Calculated properties

When the O-site N dopant in amorphous InGaZnO (In/Ga/Zn = 4/2/3) (where the host O had bonds of 1.83 Å to Ga, 2.03 Å to Zn and 2.18 Å to In) is calculated with r2SCAN meta-GGA (remark: a learned potential made the glass; not checked against measurements, and a related check on crystals missed; the RPA puts such levels lower in energy; one site in one model), the (-1/+1) level's depth below the conduction band minimum is 0.37 eV.
We ran r2SCAN+rVV10 on the reaction Si-O + H2O → Si-OH + H-O of one molecule with one Si-O bond in amorphous porous organosilicate (SiCOH) with a 2:3 molar ratio of methyl groups to silicon (Si27C18O45H54 structural model) (at one 1.63 Å bond selected for a low product energy, attacked Si coordinated by 3 O and 1 C, leaving O by 2 Si, Si–O–Si angle 160°) (remark: barely checked against measurements; the glass is a bond-switching model; probably about 0.2 eV too low, to judge by coupled cluster on molecules) and found that its transition-state energy relative to the gas-phase molecule and pristine glass is 1.40 eV and its ETS − E(lowest state of the molecule beside the bond) is 1.68 eV.
When an antiparallel bilayer of Bi2Se3 on InSe sliding from AbbA BaCbA to AbbA CbAcB stacking (stacking sequence read from the bottom up, capital letters denote anions, lattice-matched by strain) is calculated with optB86b-vdW (remark: not checked against measurements), the cell parameter a is 4.083 Å, the change in electrostatic potential difference across the slab (vacuum above minus vacuum below) is -22.2 mV and the reversible 2D polarisation P⊥ (half the absolute change in perpendicular dipole moment per unit area) is 0.098 pC/m.
When Si substituting for Al at the Σ3 (112)[1-10] symmetric tilt grain boundary in L12 Al3Sc (one solute atom per 1.64 nm²) is calculated with r2SCAN meta-GGA (remark: not checked against measurements; the host has moments that may be an artifact; the cut leaves faces that lie above the crystal's plain ones), the solute-induced change in the work of separation per solute atom in the Rice-Wang model, lowest-energy site on either fracture surface (negative = embrittling) is -0.27 eV, the change in work of separation per unit area (solute at its most stable site on either fracture surface) is -0.03 J m-2 and the surface segregation energy from a substitutional site in bulk Al3Sc, solute at its most stable site on either fracture surface (negative if bound) is -0.93 eV.
When gaseous butyrolactone⁺ (doublet, cation of: γ-butyrolactone) is calculated with ωB97X-D3(BJ), the minimum bond length d_min(C–O) is 1.244 Å, the longest C-O bond is 1.503 Å, the minimum bond length d_min(C–C) is 1.522 Å, the largest bonded C–C distance is 1.541 Å, the minimum bond length d_min(C–H) is 1.087 Å and the longest C-H bond is 1.096 Å.
We ran rev-vdW-DF2 on cyclo[C(CHCH3)CHCHCHCH] adsorbed on Ru(10-11) (remark: this method missed its lab check) and found that its ΔE_ads (negative for stable adsorption) is -3.98 eV and its formation energy referenced to gas-phase CH4 and H2 is 4.30 eV.
When the reaction H2O* → OH* + H* on Si-terminated CoSi2(111) precovered with 5.4 SiCl per nm² (1.12 nm² cell) is calculated with optB88-vdW//rev-vdW-DF2 (remark: not checked against measurements), the ΔrE for separately adsorbed species is -0.49 eV.
When a Cl atom (in Cl3Si; bonded to Si; one of 2 alike) of reacted SiCl4 (split into Cl3Si (on Al and N) and Cl (on Al)) on clean (10-10)-oriented AlN surface (coverage 1.08 × 10¹⁴ cm⁻²) is calculated with r2SCAN on r2SCAN+rVV10 geometries (remark: other products may be lower), the Bader charge on Cl in the ground state is -0.73 e, the atoms-in-molecules (AIM) charge on Cl with the core vacancy present and its charge counted is 0.01 e and the number of electrons gained by the adsorbate on core-hole formation from Bader analysis, which overestimates the charge transfer is 0.18.
When the gas-phase reaction GaMe2Cl + NH3 → GaMeCl(NH2) + CH4 is calculated with PBE0-D3(BJ) (remark: not checked against measurements; the barrier from the reactants' complex may be much higher), the apparent enthalpy barrier of the single step at 298 K, relative to infinitely separated reactants is 70.6 kJ/mol and the entropy of activation at 298 K and 1 bar (elementary step, from separated reactants) is -148 J/(mol K).
We ran DD-RSH-CAM on an interstitial O atom (O_i) in 2H-molybdenum diselenide (remark: a lower state may be missing; a charge may not be stable; this method missed its lab check) and found that its (-1/0) level relative to the valence band maximum is 1.32 eV and its (-1/0) level's depth below the conduction band minimum is 0.07 eV.
We ran r2SCAN meta-GGA on a Ga atom (bonded to 4 O; 2.37 Å from the defect) at interstitial H (charge -1; as a hydroxyl; nearest metals Ga at 2.4 Å, Ga at 2.4 Å, In at 2.6 Å, In at 2.6 Å and Ga at 3.0 Å) in amorphous InGaZnO_x (In/Ga/Zn molar ratio 1/3/2) (remark: such values missed their lab check; a learned potential made the glass; it may ionize in a larger cell; metals trap two of the electrons, and in HSE06 such forms are almost never as stable as charge +1) and found that its ⁷¹Ga C_Q is 17.9 MHz and its quadrupolar asymmetry is 0.34.
When an unsupported (001) nanosheet comprising 6 cationic layers of t-ZrO2 (P42/nmc) (indexed in a 3.6 × 3.6 × 5.2 Å basis, double-sided HF adsorption, 1 per side per 26 Å² cell) is calculated with PBEsol on r2SCAN+rVV10 geometries (remark: not checked against measurements), the bulk energy difference ΔE, parent phase minus monoclinic (P21/c) phase is 78.7 meV per cation.
We ran r2SCAN + T-matrix and Boltzmann transport on Ag on Si's site in diamond cubic Si (Fd-3m) (charge +1, no free-carrier scattering, 1e20 defects/cm³, 300 K, relaxation-time approximation) (remark: this method missed its lab check on dopants that give free carriers; may not be converged in the phonon mesh; rough, as its electronic state depends on the k-points; sensitive to a small gap between the defect's levels) and found that its frequency below which phonons contribute 50% of κL is 3.5 THz and its mean free path below which phonons carry 50% of the heat is 55 nm.
We ran r2SCAN+rVV10 on N2H4 adsorbed on hydroxylated hexagonal La2O3(0001), with 10.0 OH per nm² (coverage 0.83 per nm², intact) (remark: distant slab atoms move, so it may depend on the cell's size; one of several forms of this termination; the surface is metastable, as it has a lower form; a bond of the surface opens) and found that its d_min(N_ads-La_surf) is 2.74 Å, its length of the shortest N-H···O H-bond, measured from the adsorbate H atom to the acceptor is 1.91 Å, its maximum change in N–H bond length upon adsorption is 0.016 Å and its largest Δd(N-N) on adsorption is 0.006 Å.
We ran HSE06 on r2SCAN geometries on an O atom (bonded to 3 Ga and 1 Zn; 2.81 Å from the defect) at an O vacancy holding one H (charge +1; as H on metal; the missing O was bonded to 2 Ga and 1 Zn; nearest metals Ga at 1.8 Å, Zn at 1.9 Å, Zn at 2.5 Å, Ga at 3.2 Å and Zn at 3.6 Å) in amorphous Ga-Zn-O with Ga:Zn = 1:2 (remark: such values missed their lab check; a learned potential made the glass; includes a lasting rearrangement of the glass) and found that its C_Q (e²qQ/h) of ¹⁷O is 1.85 MHz.
We ran CCSD(T)//ωB97X-D3(BJ) on the gas-phase dissociative electron attachment e⁻ + LaHEt2 → LaEt2 + H⁻ (remark: not checked against measurements) and found that its thermochemical threshold at 0 K is 2.24 eV.
When an O vacancy near the interface, SiO2 on Si3N4 (a-SiO2 side, 0.4 Å from interface 1, site with 2 Si nearest neighbors) is calculated with HSE06 hybrid DFT (remark: one site in one model; one charge is only metastable; not converged with the cell's size; this method missed its lab check; includes rebonding), the ΔQ (+2/0) is 12.5 amu^½ Å.
When the second intermediate in the aqueous cleavage of the Ge-O bond of Ge(OH)3-OGe(OH)3 (a cluster model of GeO2) by HF2⁻ with NH4⁺ (3 further explicit waters, etchant at 1 mol/L, its parts already together, associative path; at this point: adduct) is calculated with B3LYP-D4/C-PCM, the Ge-O bond distance (bond to the leaving group) is 2.013 Å, the Ge-F bond length (entering group) is 1.832 Å and the angle between the newly formed bond and the leaving-group bond is 179 degrees.
When hexagonal carbon (P63/mmc) (graphite-type structure, (0001)[1-100] shear, all other stress components relaxed) is calculated with rev-vdW-DF2 (remark: the same calculation in r2SCAN+rVV10 missed its lab check; so low a stress is rough, and there may be a later peak), the ideal shear strength (first maximum of the true stress) is 0.21 GPa.
We ran r2SCAN meta-GGA on an O atom (bonded to 1 In and 2 Ga at 1.84 to 2.21 Å) in amorphous InGaZnO_x (In/Ga/Zn molar ratio 1/4/1) (quenched, defect-free, sample ID 1) (remark: such values missed their lab check; a learned potential made the glass) and found that its C_Q (e²qQ/h) of ¹⁷O is 5.82 MHz and its quadrupolar asymmetry is 0.21.
When a H–O defect pair (H_i–O_i) in monoclinic IGZO (P2/m) (ordered-cation model, N↑ − N↓ equivalent to 1 μB at q = 0 and 0 μB at q = -1) is calculated with HISS (remark: one charge is never the lowest (negative U)), the ΔQ (0/-1) is 6.11 amu^½ Å and the maximum displacement of any atom between the q = 0 and q = -1 geometries is 0.64 Å.
We ran rev-vdW-DF2 on Al(CH3)3(a) → Al(CH3)2(a) + CH3(a) on the tungsten (110) surface (remark: this method missed its lab check; the saddle is mainly another motion than the bond's breaking) and found that its energy barrier for the surface reaction from the adsorbed initial state is 0.05 eV and its apparent activation energy relative to the gas-phase reactant is -1.83 eV.
When a Sb-on-Al substitution (SbAl) in sapphire (aluminum oxide) (total magnetic moment 1 μB for q = +1 and 0 μB for q = 0) is calculated with HISS (remark: one charge is never the lowest (negative U); this method missed its lab check), the (0/+1) level relative to the valence band maximum is 4.77 eV and the (0/+1) level's depth below the conduction band minimum is 4.68 eV.
When one Sn atom on free-standing monolayer 1H-NbS2 with two S vacancies, one in each face and as close as they can be (where it lands, in a periodic sheet of 46 atoms) is calculated with rev-vdW-DF2, the work function Φ from the vacuum level on the atom's side is 5.80 eV.